Simulation summary

* m-hafnium dioxide, N–H defect pair (Nᵢ–Hᵢ), charge +1, spin 1/2, about C1 symmetry, nucleus: Hf with 7 O at 2.03 to 2.30 Å and 1 N at 2.86 Å, 2.86 Å from the atom with the most spin: DD-PBE0 on HSE06 geometries (remark: this charge is never the stable one; the isotropic part lacks core polarization) A_iso(¹⁷⁷Hf) 14.7 MHz, ¹⁷⁷Hf anisotropic hyperfine parameter b (A∥ = a + 2b) 1.51 MHz